DFT results

Crystal  Space group  System  Theory  Substitution energy E_sub [eV]
hexagonal AlTaTiC  P-6m2, no. 187  S incorporated on the C sublattice, 1 out of 8  r2SCAN  1.3
trigonal Zn3Au2  P-3m1, no. 164  Pd incorporated on the Au sublattice, 1 out of 18  PBEsol  -0.4